r2SCAN meta-GGA predicts that Ca3MgGe6 [Pm, monoclinic] has a mean first-shell distance at the Ge site of 2.534 angstrom. DFT (PBEsol) gives InGeSb [Cm, monoclinic] a mean first-shell distance at the Ge site of 3.097 angstrom. HSE06+D3 gives Ge2H8NO2P [P21/c, monoclinic] a mean first-shell distance at the Ge site of 1.525 angstrom. r2SCAN meta-GGA predicts that Y2Ge3Si2 [C2/m, monoclinic] has a mean first-shell distance at the Ge site of 2.930 angstrom. r²SCAN+rVV10 gives Ge5Se2I6 [C2/m, monoclinic] a mean first-shell distance at the Ge site of 2.783 angstrom.